Simulation summary

With r2SCAN+rVV10, we obtain for Ta₃PoI₇ in P3m1 a mean Bader basin volume (Ta) of 16.2 Å³, a mean Bader basin volume (Po) of 36.2 Å³ and a mean Bader basin volume (I) of 39.1 Å³.

With r2SCAN meta-GGA, we obtain for GaIr₂Ti₃ in P4/mmm an interband ε2 (0.5 eV) of 43, an interband ε2 (0.75 eV) of 36, an interband ε2 (1 eV) of 25, an interband ε2 (1.25 eV) of 22, an interband ε2 (1.5 eV) of 21 and an interband ε2 (2 eV) of 27.